rhombohedral LaNiRhGa (space group R3m, no. 160) by r2SCAN meta-GGA -> Bader partial charge averaged over La sites 1.45 e, Bader partial charge averaged over Ni sites -0.46 e, Bader partial charge averaged over Rh sites -1.05 e, Bader partial charge averaged over Ga sites 0.06 e
monoclinic Y2Fe2C3 (space group C2/m, no. 12) by r2SCAN meta-GGA -> Bader partial charge averaged over Y sites 1.75 e, Bader partial charge averaged over Fe sites 0.61 e, Bader partial charge averaged over C sites -1.57 e